First-principles data

transition-state theory on ωB97M-V//PBE0-D3(BJ) run on gas-phase reaction TeH(iPr) → TeH2 + propene (remark: not checked against measurements; spin-contaminated) finished: lg(k∞/s⁻¹) at T = 200 °C = -8.4, lg(k∞/s⁻¹) at T = 300 °C = -4.4, lg(k∞/s⁻¹) at T = 400 °C = -1.6
transition-state theory on PBE0-D3(BJ) run on gas-phase reaction MoCpEt(CO)3 → MoCpH(CO)3 + C2H4 (remark: not checked against measurements) finished: lg(k∞/s⁻¹) at T = 200 °C = -8.2, lg(k∞/s⁻¹) at T = 300 °C = -4.3, lg(k∞/s⁻¹) at T = 400 °C = -1.6
transition-state theory on r2SCAN-D4//PBE0-D3(BJ) run on gas-phase reaction BH2Br → BH + HBr (remark: not checked against measurements; the saddle lies below the separated products; the program warned about an electronic state) finished: lg(k∞/s⁻¹) at T = 200 °C = -33.3, lg(k∞/s⁻¹) at T = 300 °C = -24.7, lg(k∞/s⁻¹) at T = 400 °C = -18.8
transition-state theory on PBE0-D3(BJ) run on gas-phase reaction GeMe3(OiPr) → GeMe3(OH) + propene (remark: not checked against measurements) finished: lg(k∞/s⁻¹) at T = 200 °C = -14.5, lg(k∞/s⁻¹) at T = 300 °C = -9.5, lg(k∞/s⁻¹) at T = 400 °C = -6.0